1. monoclinic ZrO$_2$ (space group P2$_1$/c), Cl$_{\mathrm{O}}$-C$_{\mathrm{O}}$ associate, charge 0, spin 1/2, on the O site with 4 Zr at a mean 2.21 Å and the O site with 3 Zr at a mean 2.09 Å, about C1 symmetry, nucleus: O with 4 Zr at 2.14 to 2.36 Å, 2.76 Å from the atom with the most spin: DD-PBE0 on HSE06 geometries (remark: this charge is never the stable one) Fermi contact hyperfine coupling a$_{iso}$ of ¹⁷O -4.88 MHz, ¹⁷O anisotropic hfi parameter (A∥ − a)/2 -2.64 MHz, ¹⁷O quadrupole coupling constant -0.90 MHz, net unpaired spin inside the atomic Voronoi polyhedron 0.015 electrons
2. θ-Al2O3 (space group C2/m), N on O's site next to interstitial H, charge -1, spin 1/2, on the O site with 3 Al at a mean 1.83 Å, about Cs symmetry, nucleus: O with 4 Al at 1.84 to 2.00 Å, 2.38 Å from the atom with the most spin, mean of 2 alike: r2SCAN on HSE06 geometries (remark: this charge is never the stable one; in a test radical the isotropic part was over 25% off the all-electron value) Fermi contact hyperfine coupling a$_{iso}$ of ¹⁷O -56.6 MHz, ¹⁷O anisotropic hfi parameter (A∥ − a)/2 -4.00 MHz
3. monoclinic HfO2 (space group P21/c), Lu on Hf's site next to Sn on Hf's site, charge +1, spin 1, about C1 symmetry, nucleus: O with 2 Hf at 2.12 to 2.21 Å and 1 Lu at 2.23 Å, with the most spin: HSE06 Fermi contact hyperfine coupling a$_{iso}$ of ¹⁷O -22.2 MHz, ¹⁷O anisotropic hfi parameter (A∥ − a)/2 -59.2 MHz, ¹⁷O quadrupole coupling constant -14.1 MHz, electric field gradient asymmetry parameter 0.08, net unpaired spin inside the atomic Voronoi polyhedron 0.792 electrons, net s-electron spin within the atom's projector augmented-wave sphere 0.011 electrons
4. α-quartz SiO2 (space group P3221), Ge on Si's site next to interstitial Cu, charge 0, spin 1/2, about C1 symmetry, nucleus: O with 2 Si at 1.65 to 1.66 Å and 1 Cu at 1.98 Å, 1.98 Å from the atom with the most spin: r2SCAN on HSE06 geometries (remark: this charge is never the stable one; in a test radical the isotropic part was over 25% off the all-electron value) Fermi contact hyperfine coupling a$_{iso}$ of ¹⁷O -23.3 MHz, ¹⁷O anisotropic hfi parameter (A∥ − a)/2 -3.31 MHz
5. ordered Hf$_{0.5}$Zr$_{0.5}$O$_2$ (space group Pc), Sr$_{\mathrm{Hf}}$-N$_{\mathrm{O}}$ associate, polar orthorhombic phase, Hf and Zr in alternate (001) planes, charge +2, spin 1/2, on the O site with 2 Hf and 1 Zr at a mean 2.11 Å, about C1 symmetry, nucleus: O with 1 N at 1.32 Å, 1 Hf at 2.17 Å, 1 Zr at 2.44 Å and 1 Sr at 2.49 Å, 1.32 Å from the atom with the most spin: r2SCAN on HSE06 geometries (remark: in a test radical the isotropic part was over 25% off the all-electron value) Fermi contact hyperfine coupling a$_{iso}$ of ¹⁷O -25.5 MHz, ¹⁷O anisotropic hfi parameter (A∥ − a)/2 -31.9 MHz
6. hafnon (HfSiO$_4$), point defect Cu$_{\mathrm{Hf}}$, charge -1, spin 1, about C2v symmetry, nucleus: O with 1 Si at 1.63 Å and 2 Hf at 2.13 to 2.29 Å, 4.44 Å from the atom with the most spin, mean of 2 alike: HSE06 Fermi contact hyperfine coupling a$_{iso}$ of ¹⁷O -1.73 MHz, ¹⁷O anisotropic hfi parameter (A∥ − a)/2 -1.20 MHz, ¹⁷O quadrupole coupling constant -3.10 MHz, electric field gradient asymmetry parameter 0.87, net unpaired spin inside the atomic Voronoi polyhedron 0.012 electrons, l = 1 component of the spin population in the atom's PAW sphere 0.011 electrons
7. monoclinic Ga$_2$O$_3$, Zn$_{\mathrm{Ga}}$-N$_{\mathrm{O}}$ associate, charge +3, spin 1/2, on the Ga site with 4 O at a mean 1.84 Å and the O site with 3 Ga at a mean 1.91 Å, about Cs symmetry, nucleus: O with 3 Ga at 1.78 to 1.99 Å, 4.22 Å from the atom with the most spin, mean of 2 alike: DD-PBE0 on HSE06 geometries Fermi contact hyperfine coupling a$_{iso}$ of ¹⁷O -2.32 MHz, ¹⁷O anisotropic hfi parameter (A∥ − a)/2 -1.01 MHz, ¹⁷O quadrupole coupling constant 6.80 MHz, net unpaired spin inside the atomic Voronoi polyhedron 0.005 electrons
8. rutile TiO$_2$ (space group P4$_2$/mnm), point defect Cr$_{\mathrm{Ti}}$, charge +1, spin 1/2, about C1 symmetry, nucleus: O with 1 Cr at 1.84 Å and 2 Ti at 2.01 to 2.06 Å, 1.84 Å from the atom with the most spin: PBEsol on HSE06 geometries Fermi contact hyperfine coupling a$_{iso}$ of ¹⁷O 2.86 MHz, ¹⁷O anisotropic hfi parameter (A∥ − a)/2 -8.39 MHz, ¹⁷O quadrupole coupling constant -2.57 MHz, net unpaired spin inside the atomic Voronoi polyhedron 0.015 electrons